First-principles data

ZrTi2Co6P6 [#69] by optPBE-vdW (remark: doubtful: it includes the strain energy of another functional's geometry) -> ΔE_mix vs. I4/mmm ZrCo2P2 and I4/mmm TiCo2P2 3.670 meV/atom